First-principles data

## Dy2Ru2GaSi3 in P2_1/m
DFT-r2SCAN results
bulk modulus: 133 GPa